Computed values

Within a collision-limit estimate on CCSD(T)//PBE0-D3(BJ) with Lindemann falloff, the gas-phase reaction CH2CHCHCHCCH → CH2CHCHCCCH + H (remark: not checked against measurements) is found to have a log10 of the upper limit to the rate constant in s⁻¹ at 300 °C in 100 Pa of N₂ of -21.8.

Within a collision-limit estimate on ωB97M-V//PBE0-D3(BJ) with Lindemann falloff, the gas-phase reaction H2 → 2 H (remark: not checked against measurements) is found to have a log10 of the upper limit to the rate constant in s⁻¹ at 300 °C in 100 Pa of N₂ of -31.6.

Within transition-state theory on ωB97M-V//PBE0-D3(BJ) with Lindemann falloff, the gas-phase reaction Al(EtCp)Cl2 → Al(CH3)Cl2 + cyclo[C(CH2)CHCHCHCH] (remark: this method missed its lab check on main-group rates; a bond opens before this saddle, over an unknown barrier) is found to have a log10 of the upper limit to the rate constant in s⁻¹ at 300 °C in 100 Pa of N₂ of -7.2.

the gas-phase reaction MoO2Br → MoOBr + O was studied in a collision-limit estimate on r2SCAN-D4//PBE0-D3(BJ) with Lindemann falloff (remark: not checked against measurements), where its log10 of the upper limit to the rate constant in s⁻¹ at 300 °C in 100 Pa of N₂ equals -43.0.

the gas-phase reaction Al(Me-amd)I2 → AlI2 + Me-amd (Me-amd: N,N'-dimethylacetamidinate) was studied in a collision-limit estimate on ωB97M-V//PBE0-D3(BJ) with Lindemann falloff (remark: not checked against measurements), where its log10 of the upper limit to the rate constant in s⁻¹ at 300 °C in 100 Pa of N₂ equals -25.9.

Within a collision-limit estimate on ωB97M-V//PBE0-D3(BJ) with Lindemann falloff, the gas-phase reaction Al(C2H5)2Cl → Al(C2H5)(CH2)Cl + CH3 (remark: not checked against measurements) is found to have a log10 of the upper limit to the rate constant in s⁻¹ at 300 °C in 100 Pa of N₂ of -12.5.

Within a collision-limit estimate on CCSD(T)//PBE0-D3(BJ) with Lindemann falloff, the gas-phase reaction SiH2Cl2 → SiH2Cl + Cl (remark: not checked against measurements) is found to have a log10 of the upper limit to the rate constant in s⁻¹ at 300 °C in 100 Pa of N₂ of -26.3.

the gas-phase reaction HfBr3 → HfBr2 + Br was studied in a collision-limit estimate on r2SCAN-D4//PBE0-D3(BJ) with Lindemann falloff (remark: not checked against measurements), where its log10 of the upper limit to the rate constant in s⁻¹ at 300 °C in 100 Pa of N₂ equals -27.1.